With DFT-PBE, we obtain for scandium tantalum niobium oxide (Sc2TaNbO8) (space group No. 3) an electron effective mass m* of 1.99 m_e. Calculations on PbCdHgSeTe2 (space group Cm) with LAK (remark: doubtful: it includes the strain energy of another functional's geometry) yield an enthalpy of formation of -0.4 eV atom⁻¹. With DFT-PBE, we obtain for Al2AsGaSb2(11-20) (space group No. 156) (thickness t = 6.4 Å) an ionization potential (IP) of 4.9 eV. Calculations on ordered Ta0.5Nb0.5N(11-20) (space group No. 187) (thickness t = 7.3 Å) with vdW-DF-cx (remark: doubtful: it includes the strain energy of another functional's geometry) yield an E_surf of 3.7 J m⁻². With DFT-PBE, we obtain for the point defect S_{As} in scandium aluminum arsenide (ScAlAs2) (space group No. 166) (7.14% S substitution) a DOS within ~0.4 eV of EF of 0.252 states/eV per atom. With DFT-r2SCAN, we obtain for the point defect V_{Sb}^× in AlSb (aluminum antimonide) (space group No. 156) (biaxially strained by -0.75% in the (0001) plane, supercell of 36 atoms, aluminum-rich) (remark: doubtful: it includes the strain energy of another functional's geometry) a defect formation energy of 3.4 eV. With DFT-PBE, we obtain for the (11-20) surface of indium gallium aluminum arsenide (In3GaAlAs5) (space group No. 160) (thickness t = 6.3 Å) an EA of 4.5 eV. With rev-vdW-DF2, we obtain for NbMoSe3Te (space group P3m1) a DOS within ~0.4 eV of EF of 0.491 states/eV per atom. Calculations on C substituting for Ga (site 4 of 4) in Ga4Se3S (space group P3m1) (under +2% of biaxial strain in the (0001) plane, 1 in 16) with PBE+D3(BJ) (remark: doubtful) yield a substitution energy E_sub of 4.8 eV. With DFT-PBEsol, we obtain for the (010) surface of titanium tantalum silicide (TiTaSi4) (space group No. 13) (thickness t = 8.6 Å) an E_surf of 2.5 J m⁻². Calculations on a sheet of In4TeSeS2 (space group Cm) (1 layer) with r²SCAN+rVV10 (remark: doubtful: it includes the strain energy of another functional's geometry) yield an enthalpy of formation of -0.6 eV atom⁻¹. Calculations on BrCl2Cs2I3Mg2 (space group No. 6) with PBE0@PBE yield a calculated Eg of 5.6 eV. With DFT-r2SCAN, we obtain for Fe2Te3Se (space group Pm) a calculated Eg of 0.4 eV. With PET-OMAD-S (machine-learned potential), we obtain for Ge2Si3Sn(11-20) (space group No. 156) (4.0 Å layer with hydrogen surface passivation) a surface energy referenced to the bulk and molecular H2 of 0.202 J m⁻². Calculations on orthorhombic tridymite (silica) (space group No. 20) with HSE06@PBE yield a calculated Eg of 7.4 eV. Experimentally, SiO2 (phase not stated) has a band gap of 8.8 eV (approximate value). Calculations on ScBiSb2Te6 (space group Cm) with DFT (LDA) yield a calculated Eg of 0.5 eV. Calculations on Al2Ga3PSb4(100) (space group No. 44) (thickness t = 8.5 Å) with DFT-PBE yield an EA of 4.2 eV. With DFT-PBEsol, we obtain for Ge substituting for P (site 1 of 6) in TaNbP2 (space group Cm) (5.56% Ge) an a of 15.07 Å, a lattice constant b of 3.316 Å, a length of lattice vector c of 10.01 Å, a ⟨d⟩ from the doped site to its 6 NNs of 2.576 Å and a relative change in volume per atom of 0.577 %. Calculations on the (11-20) surface of MoN (molybdenum mononitride) (space group No. 194) (thickness t = 7.0 Å) with DFT (LDA) yield an E_surf of 2.9 J m⁻². With DFT-PBE, we obtain for the point defect Mn_{Fe} in CsCl-type iron rhodium (6.25% Mn substitution) a net spin magnetization integrated over the cell of 69.06 Bohr magnetons and a maximum local spin moment of 3.747 Bohr magnetons. With DFT-PBEsol, we obtain for the point defect N_{B} in LuNi2B2C (lutetium nickel borocarbide) (space group No. 139) (25% N substitution) an a of 3.427 Å, a length of lattice vector c of 10.40 Å, a mean separation between the doped site and its nearest neighbour (NN) of 1.341 Å and a relative change in volume per atom of -0.885 %. Calculations on the (110) surface of GeSe2 (germanium diselenide) (space group No. 122) (thickness t = 12.9 Å) with DFT (LDA) (remark: doubtful: it includes the strain energy of another functional's geometry) yield an E_surf of 0.6 J m⁻². Calculations on potassium lithium arsenide (K2LiAs) (space group No. 63) with PET-OMat-S (machine-learned potential) yield a bulk modulus of 16 GPa. With DFT-PBE, we obtain for the point defect Y_{La} in La-In compound LaIn3 (space group No. 221) (1 of 8 replaced) an a of 4.784 Å, a ⟨d⟩ from the doped site to its 12 NNs of 3.344 Å and a relative change in volume per atom of -1.087 %. Calculations on ordered Zr0.5Ti0.5O2 (space group No. 11) with DFT-PBEsol yield a highest zone-center phonon frequency of the computed cell of 720.5 1/cm. Calculations on ordered Ta1.5Nb0.5O5 (space group No. 6) with DFT-PBE (remark: doubtful) yield an electron effective mass m* of 1.42 m_e. Calculations on ordered Ge0.5Si0.5P (space group No. 8) with MACE-MPA-0+D3(BJ) (machine-learned potential) (remark: without LO-TO splitting) yield a highest phonon wavenumber at q = 0 (without LO–TO splitting) of 438 1/cm. With PBEsol+D3(BJ), we obtain for Sb substituting for Ge (site 2 of 2) in Ge3SiO8 (space group C2) (1 in 6) (remark: doubtful: it includes the strain energy of another functional's geometry) a substitution energy E_sub of 2.5 eV. With DFT-PBEsol, we obtain for scandium indium gallium nitride (Sc3In2GaN6) (space group No. 10) a volume of 11 Å³ per atom. Calculations on the point defect V_{In}^× in GeIn2O7Si (space group No. 8) (33-atom simulation cell) with DFT-PBEsol yield a net spin magnetization integrated over the cell of 3 Bohr magnetons and a maximum local spin moment of 0.469 Bohr magnetons. Calculations on the point defect Cu_{i}^× in wurtzite aluminum arsenide (space group No. 186) (36-atom simulation cell) with DFT-PBE yield a maximum displacement of a host atom from its unrelaxed position of 0.057 Å. With DFT-PBEsol, we obtain for the point defect H_{i}^× in HgO8SSeZn (space group No. 6) (24-atom simulation cell) a maximum displacement of a host atom from its unrelaxed position of 0.583 Å.